First-principles data

ordered HgAs₁.₅P₀.₅ in #4, temperature: 600, bands: hse06, carriers: holes, doping: 19; phonons at Γ and the response to a field (r²SCAN); static permittivity, as AMSET was given it 19.3; polar phonon's effective energy 9 meV